formula & symmetry & case & theory & remark & result & measured \\
\hline
BGaPSb & P3m1, No. 156 & - & PET-OMAD-S (machine-learned potential) & - & bulk elastic modulus 87 GPa & - \\
zinc-blende aluminum monophosphide & F-43m, No. 216 & (001) biaxial strain, ε$_∥$ = +1%, ε$_⊥$ = 0 & GW (G0W0 from PBE) & - & calculated band gap 2.28 eV & unstrained AlP (zincblende, F-43m): band gap 2.45 eV (298 K, indirect) \\
rock-salt NaBr & Fm-3m & - & PBEsol & - & cell length a 5.916 Å; volumetric mass density 3.301 g/cm3; mean nearest-neighbour (NN) spacing 2.958 Å & a = 5.97 Å, density 3.202 g/cm³ (B1) \\
MoTa & P4/nmm, No. 129 & - & WC & doubtful: it includes the strain energy of another functional's geometry & formation energy -0.13 eV/atom & - \\